DFT results

Crystal & Symmetry & Theory & Calculated smallest direct gap [eV] & Calculated E$_g$^SOC [eV] \\
\hline
CsGaF4 & P4/mmm & HSE06 & 8.23 & 7.80 \\